Calculated properties

r2SCAN run on ordered In₀.₆Ga₀.₄As₀.₄Sb₀.₆(100) (space group I4̄m2, #119), 4.4 Å film finished: ionization potential = 4.81 eV
HSE06 run on InAl₄Cu₃Ni₂ (space group Cm, #8) (remark: doubtful: it includes the strain energy of another functional's geometry) finished: formation energy = -0.29 eV per atom
r2SCAN run on ordered W₀.₂₅Mo₀.₇₅SSe (space group Pmm2, #25) finished: theoretical widest gap near the Fermi level = 0.930 eV, theoretical gap between filled and empty levels = 0.930 eV
vdW-DF3-opt1 run on AlB2P2As (space group C2), (100) surface, 5.1 Å film finished: theoretical band gap = 0.17 eV